AlH$_{3}$Cl* + Cu* ⟶ AlH$_{2}$Cl* + CuH* on the mixed Al-Cu termination of the η2 phase of CuAl, (001) with axes b < c < a by harmonic transition-state theory on rev-vdW-DF2 (remark: this method missed its lab check on barriers; no saddle was found on the path) -> log₁₀(k$_{1}$/s⁻¹), forward step, per site with θ = 1 for each adsorbed reactant, T = 200 °C 8.4, log₁₀(k$_{1}$/s⁻¹), forward step, per site with θ = 1 for each adsorbed reactant, T = 300 °C 9.2, log₁₀(k$_{1}$/s⁻¹), forward step, per site with θ = 1 for each adsorbed reactant, T = 400 °C 9.8, log10 k$_{b}$ (s⁻¹ per site, unit coverages) at 300 °C 6.4
O-transfer step from adsorbed CHC(O)CC(O)O to the Ir(100) surface, CHC(O)CC(O)O* → CHC(O)CCO* + O* by harmonic transition-state theory on RPBE//rev-vdW-DF2 -> log10(k$_{1}$/s⁻¹), forward step, T = 200 °C 6.9, log10(k$_{1}$/s⁻¹), forward step, T = 300 °C 8.0, log10(k$_{1}$/s⁻¹), forward step, T = 400 °C 8.7, log10 k$_{b}$ (s⁻¹ per site, unit coverages) at 300 °C 9.8
the reaction Rh(CH2CHCH2)3* → Rh(CH2CHCH2)2* + CH2CHCH2* on Rh(211) precovered with 7.9 O per nm², 1.78 nm² cell by harmonic transition-state theory on rev-vdW-DF2 (remark: this method missed its lab check on clean surfaces' barriers; may be too fast, as any rise to the separated fragments isn't counted) -> log10(k$_{1}$/s⁻¹), forward step, T = 200 °C 10.7, log10(k$_{1}$/s⁻¹), forward step, T = 300 °C 11.2, log10(k$_{1}$/s⁻¹), forward step, T = 400 °C 11.6, log10 of the reactive sticking coefficient at 300 °C, neglecting site blocking by the layer 0.0
NbF$_{5}$* + H* → NbF$_{4}$* + HF* step on Si-terminated NbSi$_{2}$(10$\bar{1}$2) bearing a H precoverage of 9.8 atoms per nm², 1.53 nm² cell by harmonic transition-state theory on rev-vdW-DF2 (remark: this method missed its lab check on clean surfaces' barriers; it may split as it lands; the surface itself rearranges; the layer rearranges into a higher form than its reference, and a lower one may exist; the barrier may be too low, as DFT didn't follow the whole path; DFT didn't follow the whole path; may be too fast, as any rise to the separated fragments isn't counted) -> log₁₀(k$_{1}$/s⁻¹), forward step, per site with θ = 1 for each adsorbed reactant, T = 200 °C -6.5, log₁₀(k$_{1}$/s⁻¹), forward step, per site with θ = 1 for each adsorbed reactant, T = 300 °C -3.0, log₁₀(k$_{1}$/s⁻¹), forward step, per site with θ = 1 for each adsorbed reactant, T = 400 °C -0.6
the reaction Mo(C6H6)2* → Mo(C6H6)* + C6H6* on Mo(110) precovered with 9.1 NH per nm², 1.75 nm² cell by harmonic transition-state theory on r²SCAN+rVV10//rev-vdW-DF2 (remark: the same calculation in rev-vdW-DF2 missed its lab check on clean surfaces' barriers; the layer rearranges into a higher form than its reference, and a lower one may exist; the layer has a lower arrangement that the search missed; the barrier may be too high, as the path starts above the reactants' lowest state; the saddle has no imaginary mode on a rigid slab; DFT didn't follow the whole path; may be too fast, as any rise to the separated fragments isn't counted) -> log10(k$_{1}$/s⁻¹), forward step, T = 200 °C -0.5, log10(k$_{1}$/s⁻¹), forward step, T = 300 °C 1.7, log10(k$_{1}$/s⁻¹), forward step, T = 400 °C 3.3
reaction Ru(acac)3* → Ru(acac)2* + acac* on Ru(10$\bar{1}$5) precovered with 4.1 CH$_{3}$ per nm², 1.69 nm² cell, acac: acetylacetonate by harmonic transition-state theory on rev-vdW-DF2 (remark: this method missed its lab check on clean surfaces' barriers; may be too fast, as any rise to the separated fragments isn't counted) -> log10(k$_{1}$/s⁻¹), forward step, T = 200 °C 10.5, log10(k$_{1}$/s⁻¹), forward step, T = 300 °C 10.7, log10(k$_{1}$/s⁻¹), forward step, T = 400 °C 10.9
reaction Cu(P(CH3)3)(Cp)* → Cu(cyclo[CCHCHCHCH])(P(CH3)3)* + H* on Al-terminated θ-CuAl2(001) precovered with 16.4 H per nm², 1.83 nm² cell by harmonic transition-state theory on r²SCAN+rVV10//rev-vdW-DF2 (remark: the same calculation in rev-vdW-DF2 missed its lab check on clean surfaces' barriers; the surface itself rearranges; the layer rearranges into a higher form than its reference, and a lower one may exist; may include a further rebuilding of the surface; may be too fast, as any rise to the separated fragments isn't counted) -> log10(k$_{1}$/s⁻¹), forward step, T = 200 °C 0.5, log10(k$_{1}$/s⁻¹), forward step, T = 300 °C 2.9, log10(k$_{1}$/s⁻¹), forward step, T = 400 °C 4.6, log10 of the reactive sticking coefficient at 300 °C, neglecting site blocking by the layer -7.1
H loss from Si$_{3}$H$_{8}$* to give SiH$_{3}$SiH$_{2}$SiH$_{2}$* and H* on the Si-terminated (112) facet of tetragonal-phase MoSi$_{2}$ already carrying 6.5 Br adatoms per nm², 1.24 nm² cell by harmonic transition-state theory on optB88-vdW//rev-vdW-DF2 (remark: the same calculation in rev-vdW-DF2 missed its lab check on clean surfaces' barriers; the surface itself rearranges; the layer has a lower arrangement that the search missed; the layer rearranges into a higher form than its reference, and a lower one may exist) -> log10(k$_{1}$/s⁻¹), forward step, T = 200 °C -0.2, log10(k$_{1}$/s⁻¹), forward step, T = 300 °C 1.8, log10(k$_{1}$/s⁻¹), forward step, T = 400 °C 3.2
reaction WHCp2* → WH(Cp)* + (Cp)* on W(110) by harmonic transition-state theory on optB88-vdW//rev-vdW-DF2 (remark: the same calculation in rev-vdW-DF2 missed its lab check on barriers; an adsorbate's ring lies on the surface, and has nearly left its metal) -> log10(k$_{1}$/s⁻¹), forward step, T = 200 °C 10.7, log10(k$_{1}$/s⁻¹), forward step, T = 300 °C 11.0, log10(k$_{1}$/s⁻¹), forward step, T = 400 °C 11.3
reaction Ni(tmeda)(C2H5)Cl* → Ni(tmeda)Cl* + C2H5* on Ni(111), tmeda: tetramethylethylenediamine by harmonic transition-state theory on r²SCAN+rVV10//rev-vdW-DF2 (remark: the same calculation in rev-vdW-DF2 missed its lab check on barriers; the barrier may be too low, as DFT didn't follow the whole path) -> log10(k$_{1}$/s⁻¹), forward step, T = 200 °C 12.2, log10(k$_{1}$/s⁻¹), forward step, T = 300 °C 12.2, log10(k$_{1}$/s⁻¹), forward step, T = 400 °C 12.3, log10 k$_{b}$ (s⁻¹ per site, unit coverages) at 300 °C 4.7
surface reaction SiH$_{2}$Cl$_{2}$(ads) → SiH$_{2}$Cl(ads) + Cl(ads) on Co/Si-terminated CoSi(100) initially covered with PF$_{3}$ at 4.3 per nm², 1.17 nm² cell by harmonic transition-state theory on r²SCAN+rVV10//rev-vdW-DF2 (remark: the same calculation in rev-vdW-DF2 missed its lab check on clean surfaces' barriers; the barrier may be too low, as DFT didn't follow the whole path; the slab's lower magnetic state isn't used) -> log10(k$_{1}$/s⁻¹), forward step, T = 200 °C 4.8, log10(k$_{1}$/s⁻¹), forward step, T = 300 °C 6.2, log10(k$_{1}$/s⁻¹), forward step, T = 400 °C 7.1, log10 k$_{b}$ (s⁻¹ per site, unit coverages) at 300 °C 3.4, log10 of the reactive sticking coefficient at 300 °C, neglecting site blocking by the layer -1.4
I-loss step SiBrI* → SiBr* + I* on the ScSi(010) slab (Sc/Si-terminated, bulk cell edges c < a < b) by harmonic transition-state theory on RPBE//rev-vdW-DF2 (remark: no saddle was found on the path; further bonds break past the saddle) -> log10(k$_{1}$/s⁻¹), forward step, T = 200 °C 11.7, log10(k$_{1}$/s⁻¹), forward step, T = 300 °C 12.0, log10(k$_{1}$/s⁻¹), forward step, T = 400 °C 12.3